Computed values

With PET-MAD-S 1.6 (machine-learned potential), we obtain for In4PAsSb2 (I-4) a cell volume per atom of 30.7 Å3/atom.
Calculations on Nb4PdIn (P2/m) with LDA yield a density of electronic states g(E) within roughly 0.4 eV on either side of the Fermi level of 0.714 states/eV per atom.
Calculations on tetragonal Ba1 Cu1 Ge3 (I4mm) (keeping the BaAuGe3 lattice) with MACE-MPA-0 (machine-learned potential) yield a lowest q = 0 optical phonon frequency ν_opt (minus sign if imaginary) of 79.82 cm^-1.
Calculations on YSc2GaN4 (Pm) (on the lattice of YIn2GaN4) with r2SCAN0 yield a theoretical VBM–CBM gap of 4.25 eV.
Calculations on Pb2ZnS3 (Immm) with mBEEF yield a theoretical minimum direct energy gap of 1.628 eV.
With r²SCAN, we obtain for hexagonal Hf5 S6 Ti1 (P-62m) ((0001) biaxial strain, ε = +2%) a lowest q = 0 optical phonon frequency ν_opt (minus sign if imaginary) of 119.2 cm^-1.
With PET-OMAD-S (machine-learned potential), we obtain for MgPb3Sn2S6 (P3m1) a formation energy of -0.65 eV per atom.
Calculations on RbK2InCl4 (P2/m) (+1.5% biaxial strain in the (001) plane) with HISS yield a theoretical minimum direct energy gap of 4.709 eV.
Calculations on tetragonal Cr1 V7 (P-4m2) with PBEsol yield a cell volume per atom of 13.0 Å3/atom.
Calculations on KAlSbH (R3m) (-1% biaxial strain in the (0001) plane) with r²SCAN yield a cell volume per atom of 25.7 Å3/atom.
Calculations on orthorhombic Ba3 O7 Sr4 (Immm) (uniaxial strain ∥ [001]: -3.6%) with r²SCAN yield a cell volume per atom of 18.7 Å3/atom.
Calculations on cubic Ge1 Mg1 Zn1 (F-43m) with PBEsol yield a cell volume per atom of 18.5 Å3/atom.